Task: estimate the DFT (r2SCAN) result for Mn₂₁Ga₂C₆ (#5).
Answer: net magnetic moment 0.0 μB per atom